Calculated properties

We ran DD-r²SCANH with spin-orbit coupling on tetragonal CuGa₃P₂Se₂ [P-4m2, tetragonal] and found that its E_g^dir − E_g (DD-r2SCANH) is 0.00 eV. When BiMg2VO6 [Cmcm] is calculated with DD-r²SCANH with spin-orbit coupling, the E_g^dir − E_g (DD-r2SCANH) is 0.01 eV.